Calculated properties

hexagonal MgCsCl$_{3}$ (P6$_{3}$/mmc) ((0001) in-plane biaxial strain of -1.5%) was studied in revTPSS, where its atomic volume equals 28.5 Å³ per atom. PbZrO3 (Amm2) was studied in MACE-MPA-0 (machine-learned potential) (remark: without LO-TO splitting), where its highest Γ-point phonon frequency equals 537 1/cm. Within rev-vdW-DF2, monoclinic Sn$_{2}$ZnGeO$_{4}$ (Cm) is found to have a ⟨d⟩ from the Zn site to its 4 NNs of 2.050 angstrom. Within SCAN, tetragonal Co$_{3}$Rh$_{3}$MoTi (P4mm) ((001) in-plane biaxial strain of -0.8%) is found to have a DOS near E$_{F}$ (about ±0.2 eV) of 0.605 states/eV per atom. rhombohedral Al$_{2}$Ga$_{2}$InSb$_{5}$ (R3m) was studied in DFT-PBE, where its lowest optical phonon frequency at Γ (imaginary shown as negative) equals 28.99 1/cm. tetragonal ordered Ni$_{3}$Ga$_{0.5}$Al$_{0.5}$ (P4/mmm) (under an applied pressure of 1.5 GPa) was studied in DFT-PBEsol, where its DOS near E$_{F}$ (about ±0.2 eV) equals 0.904 states/eV per atom, its spin polarization near E$_{F}$ equals -39.20 % and its maximum spin magnetic moment on a single atom equals 0.245 μ_B. Within DFT-PBEsol, tetragonal Hf$_{2}$ZrBa$_{3}$O$_{9}$ (P4/mmm) is found to have a ΔH$_{f}$ of -3.46 eV/atom. La2Ti2O7 (Cmc21) (+3% biaxial strain in the (001) plane) was studied in DFT-r2SCAN, where its cell parameter a equals 4.031 angstrom, its lattice constant b equals 26.37 angstrom, its c-axis length equals 5.425 angstrom, its density ρ equals 5.593 g/cc, its average nearest-neighbor distance ⟨d$_{NN}$⟩ equals 2.002 angstrom and its smallest first-neighbour distance of titanium equals 1.805 angstrom. Experiment gives unstrained La2Ti2O7 (P21) a density of 5.6 g/cm³.